1. V5Ru (Cmmm): PET-OMAD-S (machine-learned potential) G_VRH 57.92 GPa, E_VRH 158.4 GPa, highest phonon frequency at q = 0 for the cell used in the calculation 302.6 cm-1, Voigt-Reuss-Hill Poisson ratio ν_VRH 0.367, longitudinal wave speed c_L in a polycrystal 6.022 km/s, isotropic aggregate V_S 2.756 km/s
2. Ba4SSe3 (Pmmm): PET-MAD-S 1.6 (machine-learned potential) G_VRH 25.29 GPa, E_VRH 62.82 GPa, Voigt-Reuss-Hill Poisson ratio ν_VRH 0.242
3. Zr4AlAs (P4/mcc): PET-OMAD-S (machine-learned potential) G_VRH 62.97 GPa, E_VRH 156.5 GPa, c11 175.4 GPa, c12 53.07 GPa, c13 74.75 GPa, c33 155.0 GPa
4. Co5Cu (P-6m2): MEAM (force field) G_VRH 79.78 GPa, E_VRH 210.5 GPa, c11 317.2 GPa, c12 141.6 GPa, c13 130.8 GPa, c33 308.9 GPa
5. CuAgMnSiS4 (I-4): SevenNet-0 (machine-learned potential) G_VRH 16.39 GPa, E_VRH 45.30 GPa, highest phonon frequency at q = 0 for the cell used in the calculation 441.4 cm-1, mixing enthalpy with respect to I-42m Cu2MnSiS4 and I-42m Ag2MnSiS4 5.996 meV per atom, Voigt-Reuss-Hill Poisson ratio ν_VRH 0.382, longitudinal wave speed c_L in a polycrystal 4.650 km/s
6. Pb7S3Se4 (C2/m): PBEsol G_VRH 30.94 GPa, E_VRH 78.38 GPa, Voigt-Reuss-Hill Poisson ratio ν_VRH 0.267, longitudinal wave speed c_L in a polycrystal 3.461 km/s, isotropic aggregate V_S 1.953 km/s
7. CsCuF3 (I4/mcm): HSE06 G_VRH 16.84 GPa, E_VRH 42.20 GPa, c11 39.96 GPa, c12 9.09 GPa, c13 19.01 GPa, c33 120.8 GPa
8. La2Rh3NiAs4 (P-4m2): PET-OMat-S (machine-learned potential) G_VRH 29.73 GPa, E_VRH 82.51 GPa, c11 159.7 GPa, c12 92.27 GPa, c13 109.7 GPa, c33 159.5 GPa
9. TaNbNi2Al4 (Cm): PET-OMat-S (machine-learned potential) G_VRH 49.09 GPa, E_VRH 131.8 GPa, Voigt-Reuss-Hill Poisson ratio ν_VRH 0.342, longitudinal wave speed c_L in a polycrystal 5.399 km/s, isotropic aggregate V_S 2.647 km/s, elastic-constant Debye temperature T_D 360.6 K
10. Sr2CuS2O (Immm): MACE-MPA-0 (machine-learned potential) G_VRH 22.09 GPa, E_VRH 59.18 GPa, highest phonon frequency at q = 0 for the cell used in the calculation 350.5 cm-1, Voigt-Reuss-Hill Poisson ratio ν_VRH 0.339, longitudinal wave speed c_L in a polycrystal 4.613 km/s, isotropic aggregate V_S 2.275 km/s
11. Sc3In2Al3N8 (P3m1): PBEsol G_VRH 59.43 GPa, E_VRH 158.5 GPa, c11 249.8 GPa, c12 116.5 GPa
12. Hf2Zr3C5 (C2/m): SevenNet-0 (machine-learned potential) G_VRH 151.9 GPa, E_VRH 377.9 GPa, Voigt-Reuss-Hill Poisson ratio ν_VRH 0.244, longitudinal wave speed c_L in a polycrystal 7.112 km/s, isotropic aggregate V_S 4.138 km/s, elastic-constant Debye temperature T_D 582.3 K
13. CsRb3Cd2Sn2 (Pm): PET-MAD-S 1.6 (machine-learned potential) G_VRH 6.05 GPa, E_VRH 15.60 GPa, Voigt-Reuss-Hill Poisson ratio ν_VRH 0.289
14. Zr3RhNi2Ga3 (P-62m): MACE-MPA-0 (machine-learned potential) G_VRH 53.12 GPa, E_VRH 142.3 GPa, c11 244.5 GPa, c12 109.4 GPa, c13 133.6 GPa, c33 143.1 GPa
15. MgAl2SnO6 (R3): MACE-MPA-0 (machine-learned potential) G_VRH 94.87 GPa, E_VRH 241.6 GPa, c11 336.2 GPa, c12 136.8 GPa, c13 87.43 GPa, c33 311.2 GPa
16. K2NaAu3C6 (C2/m): PET-OMat-S (machine-learned potential) G_VRH 15.87 GPa, E_VRH 41.36 GPa, highest phonon frequency at q = 0 for the cell used in the calculation 1987 cm-1, mixing enthalpy with respect to P4/mmm NaAuC2 and P4/mmm KAuC2 10.62 meV per atom, Voigt-Reuss-Hill Poisson ratio ν_VRH 0.303, longitudinal wave speed c_L in a polycrystal 3.490 km/s